## amorphous InGaZnO4 with 6.9 OH per nm², surface In atom (bonded to 5 O; 1.4 Å below the surface's top heavy atom)
r2SCAN ΔSCF on r2SCAN+rVV10 geometries results
remark: its lab check passed, but had no case like this; one small patch, and a learned potential made the glass; the surface is metastable, as it has a lower form; its calibration, in a metal, may not carry over
In 3d5/2 binding energy (referenced to the vacuum level, calibrated to one measured line): 449.67 eV